Simulation summary

We ran DFT-PBEsol on rutile TaO2 (+2.25% [001]/[100] shear strain) and found that its nearest-neighbor distance averaged over all atoms is 2.008 Å, its shortest O–X distance (X in the first shell) is 2.008 Å and its longest O–X distance (X = first-shell neighbor) is 2.072 Å.
When 2H-SiGe (-3.6% strain along the [0001] axis, no transverse cell relaxation) is calculated with DFT-PBE, the nearest-neighbor distance averaged over all atoms is 2.386 Å, the shortest Si–X distance (X in the first shell) is 2.386 Å and the longest Si–X distance (X = first-shell neighbor) is 2.405 Å.